Calculated properties

Formula	Case	Method	Remark	Result
OH adsorbed on hydroxylated rutile SnO2(110), with 4.7 terminal OH and 4.7 bridging OH per nm²	molecularly adsorbed at 0.78 per nm²	HSE06-D3//r²SCAN+rVV10	not checked against measurements; depends on the slab's thickness; at best metastable, as a reacted form is lower in r2SCAN+rVV10	adsorbate binding energy E$_b$ (more negative = stronger binding) -0.35 eV
surface reaction CH$_3$N(C)CH$_2$CNCH$_3$_ads → CH$_3$N(C)CH$_2$CNCH$_2$_ads + H_ads on single-crystal Ni(111)	-	harmonic transition-state theory on rev-vdW-DF2	this method missed its lab check on barriers	log₁₀ of the forward rate constant k$_f$ (s⁻¹) at 200 °C 2.1; log₁₀ of the forward rate constant k$_f$ (s⁻¹) at 300 °C 3.9; log₁₀ of the forward rate constant k$_f$ (s⁻¹) at 400 °C 5.3; lg(k$_{rev}$/s⁻¹) at 300 °C, site-normalised, unit coverages 6.9
amorphous TiO2 with 4.1 OH per nm²	MoO2Cl2 adsorbed on a full inhibitor layer of (dimethylamino)trimethylsilane (bound by SiMe3(NMe2) + H* → SiC3H9* + C2H7N; 3.4 per nm²), 1.46 nm² cell, gas at 10 Pa	transition-state theory on ωB97M-V//r²SCAN+rVV10	not checked against measurements; one patch of a glass that a learned potential made; with estimated vibrations	lg θ$_{eq}$ for molecular adsorption at 400 °C, with no reactions considered -9.7
CH$_2$CH* → CH$_2$* + CH* over the Si-terminated (011) facet of RhSi (MnP-type structure, b < a < c)	-	RPBE//rev-vdW-DF2	-	energy barrier for the surface reaction from the adsorbed initial state 1.91 eV